* CaCu5-type SrPt5: r2SCAN Drude plasma frequency 4.70 eV, square root of the mean-square Fermi velocity 5.47 ×10⁵ m/s, interconnect figure of merit ρλ 13.1 ×10⁻¹⁶ Ω m², lowest Drude plasma frequency 4.44 eV, highest plasma frequency ω_p in any direction 5.19 eV, ρλ along the most favorable axis 10.1 ×10⁻¹⁶ Ω m²
* Pd2IrSe6 (C2/m): r2SCAN+rVV10 Drude plasma frequency 3.51 eV, square root of the mean-square Fermi velocity 6.27 ×10⁵ m/s, interconnect figure of merit ρλ 26.5 ×10⁻¹⁶ Ω m², lowest Drude plasma frequency 2.77 eV, highest plasma frequency ω_p in any direction 3.88 eV, ρλ along the most favorable axis 21.5 ×10⁻¹⁶ Ω m²
* hexagonal FeGe (P6/mmm): r2SCAN Drude plasma frequency 2.79 eV, square root of the mean-square Fermi velocity 2.44 ×10⁵ m/s, interconnect figure of merit ρλ 19.3 ×10⁻¹⁶ Ω m², lowest Drude plasma frequency 2.11 eV, highest plasma frequency ω_p in any direction 3.07 eV, ρλ along the most favorable axis 16.2 ×10⁻¹⁶ Ω m²
* Pd5In2Sn (I4/mmm): r2SCAN Drude plasma frequency 6.28 eV, square root of the mean-square Fermi velocity 8.07 ×10⁵ m/s, interconnect figure of merit ρλ 10.2 ×10⁻¹⁶ Ω m², lowest Drude plasma frequency 5.76 eV, highest plasma frequency ω_p in any direction 6.53 eV, ρλ along the most favorable axis 9.62 ×10⁻¹⁶ Ω m²
* Nb3Co2Si (Fd-3m): r2SCAN Drude plasma frequency 1.74 eV, square root of the mean-square Fermi velocity 1.51 ×10⁵ m/s, interconnect figure of merit ρλ 27.1 ×10⁻¹⁶ Ω m², transport spin polarisation 24 %
* Ag3Te2Se4 (C2/m): r2SCAN+rVV10 Drude plasma frequency 3.25 eV, square root of the mean-square Fermi velocity 5.64 ×10⁵ m/s, interconnect figure of merit ρλ 28.8 ×10⁻¹⁶ Ω m², lowest Drude plasma frequency 1.36 eV, highest plasma frequency ω_p in any direction 4.95 eV, ρλ along the most favorable axis 13.4 ×10⁻¹⁶ Ω m²
* Ta4Ru5Rh (C2/m): r2SCAN Drude plasma frequency 2.99 eV, square root of the mean-square Fermi velocity 3.40 ×10⁵ m/s, interconnect figure of merit ρλ 21.2 ×10⁻¹⁶ Ω m², lowest Drude plasma frequency 2.06 eV, highest plasma frequency ω_p in any direction 3.80 eV, ρλ along the most favorable axis 13.9 ×10⁻¹⁶ Ω m²
* SrMo6Te8 (R-3, rhombohedral): r2SCAN+rVV10 Drude plasma frequency 1.12 eV, square root of the mean-square Fermi velocity 1.63 ×10⁵ m/s, interconnect figure of merit ρλ 76.9 ×10⁻¹⁶ Ω m², lowest Drude plasma frequency 0.81 eV, highest plasma frequency ω_p in any direction 1.24 eV, ρλ along the most favorable axis 65.0 ×10⁻¹⁶ Ω m²